Calculated properties

HfVSi2Ge2 (F222) by SevenNet-0 (machine-learned potential) -> energy of mixing from VSiGe and HfSiGe in the F222 structure 40.46 meV/atom